First-principles data

| Formula | Case | Functional | Remark | ⁷⁵As isotropic hyperfine coupling constant a_iso [MHz] | Axial hyperfine interaction parameter b for ⁷⁵As (where A∥ = a + 2b) [MHz] |
|---|---|---|---|---|---|
| gallium arsenide GaAs | O–Si complex (OAs–SiGa), charge -1, spin 1/2, about Cs symmetry, nucleus: As with 4 Ga at 2.43 to 2.55 Å, 2.55 Å from the atom with the most spin, mean of 2 alike | HSE06 | this charge is never the stable one; the isotropic part lacks core polarization; in a test radical the isotropic part was over 25% off the all-electron value | 79.1 | 7.43 |